AuAgGa₂ [Cmcm], on the lattice of AuZnGa2; HSE06; calculated band gap 0.00 eV
C₄H₁₂Cl₂CoN₂₀ [P4nc]; r²SCAN; magnetic moment 0.03 Bohr magnetons per atom